| crystal | symmetry | case | theory | result | observed |
|---|---|---|---|---|---|
| Ga2AsCl | Pmn21 | - | HSE06@PBE | calculated band gap Eg 1.47 eV | - |
| rhombohedral aluminum carbide | #166 | biaxially strained by +3.6% in the (11-20) plane, cell otherwise fixed | SevenNet-l3i5 (machine-learned potential) | strain energy Es 35.46 meV per atom; half-trace of the in-plane stress tensor (compression negative) 12.65 GPa | - |
| monoclinic aluminum niobate | - | [001], [010] shear strain component = +1.8% | PBEsol | average nearest-neighbor distance 1.859 Å; shortest Al nearest-neighbour distance 1.853 Å; maximum distance from Al to its first-shell neighbors 1.978 Å | - |
| cubic calcium titanate | #221 | - | HSE06 | calculated direct band gap 3.830 eV | CaTiO3 (orthorhombic perovskite, Pnma): smallest direct gap = 3.5 eV (Gamma-Gamma, approximate) |
| Co3 Cu4 Pt1 | #156 | - | SevenNet-0 (machine-learned potential) | bulk modulus K 161 GPa | - |
| ordered In0.5Al0.5 | #221 | - | PBEsol | volume per atom 21.3 Å³/atom | - |
| ordered Sc0.5Ga0.5N | #26 | - | LDA | calculated band gap Eg 2.54 eV | - |
| Co1 Fe3 Ni5 Pt3 | #25 | biaxially strained by +3% in the (001) plane, cell otherwise fixed | PW91 | mean density of states in a window of roughly ±0.4 eV centred on EF 0.882 states/eV per atom; spin polarisation in the vicinity of the Fermi level -54.27 %; largest atomic spin magnetic moment 3.046 μ_B | - |